Computed values

Within one-shot HSE06 on r2SCAN+rVV10 orbitals and geometries, a free-standing Hf0.5Zr0.5O2 slab (parent phase: non-polar orthorhombic Pbcn, orientation: (100), cation layers: 6) (hkl for a 4.9 × 5.7 × 5.2 Å cell, Hf/Zr planes alternating, 1 × (O → NH) per face per 30 Å²) (remark: not checked against measurements; the bare film is only metastable; it may have no barrier to the lower form; sensitive to the arrangement of H; only metastable) is found to have a change in ionisation energy from the bare film (from the bulk band edge, mean of both faces) of -1.13 eV. the S-decorated Si dangling-bond defect (two Si-Si back bonds, one Si-O back bond) close to the Si(001)-HfO2 interface (top interface HfO2/Si(001), no. 1, 0.5 Å on the Si side) was studied in HSE06 (remark: one site in one model; the passivant also bonds to other atoms), where its net spin moment (charge state -1) equals 0.00 μB, its length of the S atom's shortest bond, to Si (charge state -1) equals 2.086 Å and its intrinsic atomic orbital (IAO) charge of the S atom (charge state -1) equals -0.57 e. Within r²SCAN, Mg-doped tetragonal (P42/nmc) Hf0.75Zr0.25O2 with Mg on 6.25% of cation sites and compensating vacancies on 3.12% of O sites (fully relaxed, single Hf23Zr7Mg2O62 SQS) (remark: not checked against measurements; the tetragonal cell is distorted, and is tetragonal only on average) is found to have a mean optical permittivity of 4.65. An O atom (bonded to 1 In and 3 Zn; 3.49 Å from the defect) at interstitial H (charge -1; as a hydroxyl; nearest metals Ga at 2.4 Å, In at 2.5 Å, Ga at 2.5 Å, Zn at 2.6 Å and Zn at 2.6 Å) in amorphous oxide with a metal composition of In:Ga:Zn = 5:1:6 was studied in r²SCAN (remark: not checked against measurements; a learned potential made the glass; it may ionize in a larger cell; metals trap two of the electrons, and in HSE06 such forms are almost never as stable as charge +1; includes a lasting rearrangement of the glass; without the cell's charged background, about 0.2 eV higher per unit of positive charge; with the core hole its sign may differ), where its initial-state O 1s binding-energy shift (relative to its element's mean in the defect-free film) equals 0.10 eV and its initial-state O 1s binding-energy shift (relative to the same atom without the defect) equals 0.55 eV. Randomly distributed C interstitials in NiSi (Pnma, No. 62) (6.2 for every 100 lattice sites, starting position chosen with an ML potential) was studied in GGA-PBEsol (remark: the interstitials may not be on their most stable site; many defects may have changed form on relaxing; a cell changed shape, which a film might not allow), where its change in energy per interstitial (if begun instead on the site that a DFT search chose) equals -0.06 eV. H at an O vacancy near the interface of HfO2/SiO2 on Si(001) (structural model 2) (interface 1 (upper Si(001) against SiO2) + 2.6 Å into a-SiO2) was studied in HISS (remark: one site in one model; the same calculation in HSE06 missed its lab check), where its transition level above valence band of Si (+1/0) equals 0.54 eV and its transition level above valence band of Si (0/-1) equals 1.25 eV. Within r²SCAN, a Ga atom (bonded to 4 O; 3.24 Å from the defect) at interstitial H (charge +1; as a hydroxyl; nearest metals Ga at 2.4 Å, Zn at 2.6 Å, Zn at 2.7 Å, In at 2.7 Å and Ga at 3.0 Å) in amorphous oxide with a metal composition of In:Ga:Zn = 2:1:3 (remark: not checked against measurements; a learned potential made the glass; without the cell's charged background, about 0.2 eV higher per unit of positive charge; with the core hole its sign may differ) is found to have an initial-state Ga 1s binding-energy shift (relative to its element's mean in the defect-free film) of -0.37 eV and an initial-state Ga 1s binding-energy shift (relative to the same atom without the defect) of -0.05 eV. A substitutional Mg impurity at the In site neighboring a substitutional N impurity at the O site in bixbyite In2O3 (charge +2, C1 symmetry, local vibrational mode: the highest of 2, mainly a stretch of O-N) was studied in r²SCAN (remark: its lab check passed, but had no case like this), where its harmonic wavenumber equals 1401 cm-1, its harmonic wavenumber (¹⁵N in place of ¹⁴N at the defect's N) equals 1376 cm-1 and its harmonic wavenumber (¹⁸O in place of ¹⁶O at an O 1.26 Å from the defect's N) equals 1365 cm-1. Within transition-state theory on r2SCAN+rVV10 with PBEsol's prefactor, a single Co adatom on one pseudomorphic layer of Ir grown on Rh(111) (remark: not checked against measurements; the program warned about an electronic state; the slab's magnetism may be an artefact; the added element's arrangement is assumed) is found to have a rate per path of hopping in the easiest direction (25 °C) of 2.1e+09 s⁻¹, a rate per path of hopping in the easiest direction (100 °C) of 9.4e+09 s⁻¹, a rate per path of hopping in the easiest direction (250 °C) of 5.1e+10 s⁻¹ and a rate per path of hopping in the easiest direction (400 °C) of 1.3e+11 s⁻¹. Within LAK on r2SCAN geometries, an O atom (bonded to 2 In and 2 Zn at 1.96 to 2.28 Å) in amorphous indium zinc oxide with an atomic In:Zn ratio of 2:1 (non-defective cell, melt-quench realization 6) (remark: such values missed their lab check; a learned potential made the glass) is found to have a quadrupole coupling C_Q of ¹⁷O of 3.89 MHz. B on Be's site in wurtzite BeO (P63mc) (net spin 1 μB at charge -2 and 0 μB at charge -3, in a metastable form at charge -2) was studied in r²SCAN (remark: one charge is never the lowest (negative U); one vibration describes it poorly; such values missed their lab check), where its Huang Rhys factor (charge -2, from the geometry of charge -3) equals 34, its effective phonon energy (charge -2, along the -2/-3 configuration coordinate) equals 65 meV, its Huang Rhys factor (charge -3, from the geometry of charge -2) equals 32, its effective phonon energy (charge -3, along the -2/-3 configuration coordinate) equals 72 meV and its emission width at 0 K (hole capture at charge -3) equals 0.72 eV. Within rev-vdW-DF2, the Langmuir–Hinshelwood step cyclo[C(CH3)CCCHCH(O)](a) + O(a) → cyclo[C(CH2)CCCHCH(O)](a) + OH(a) over Ir(100) (remark: this method missed its lab check) is found to have an activation barrier from the separately adsorbed reactants of 1.01 eV.